Task: estimate the DFT-PBEsol result for Ag8Ge (I4/mmm).
Answer: lowest optical phonon frequency at Γ (imaginary shown as negative) 80.12 1/cm

Task: estimate the SevenNet-0 (machine-learned potential) result for Cs2LiTiCl6 (P-3m1).
Answer: lowest optical phonon frequency at Γ (imaginary shown as negative) 26.10 1/cm

Task: estimate the AM05 result for CsNa2As (R-3m).
Answer: lowest optical phonon frequency at Γ (imaginary shown as negative) 32.27 1/cm

Q: What does PET-OMat-S (machine-learned potential) give for TiNiSi3 (Cmmm)?
A: The lowest optical phonon frequency at Γ (imaginary shown as negative) is 39.77 1/cm.

Task: estimate the PET-OMAD-S (machine-learned potential) result for Pb5Ge6C (Pm) (remark: doubtful: it relaxed to a cell whose proportions differ from the given one's by over 8%).
Answer: lowest optical phonon frequency at Γ (imaginary shown as negative) 19.48 1/cm

Task: estimate the PET-OMat-S (machine-learned potential) result for Pb2Sn2S3Te (Pmm2).
Answer: lowest optical phonon frequency at Γ (imaginary shown as negative) -107.2 1/cm

Task: estimate the PET-OMat-S (machine-learned potential) result for HfFePd6 (P4/mmm) (remark: not the ground state).
Answer: lowest optical phonon frequency at Γ (imaginary shown as negative) 58.04 1/cm

Task: estimate the DFT-PBEsol result for Ca4NiS6 (R-3c).
Answer: lowest optical phonon frequency at Γ (imaginary shown as negative) 42.94 1/cm